First-principles data

crystal & symmetry & case & functional & calculated band gap E_g [eV] \\
\hline
AlInPAs & No. 156 & - & GW (G₀W₀@PBE) & 1.56 \\
CaBaF2Cl2 & No. 166 & at 2 GPa & PBE & 3.22 \\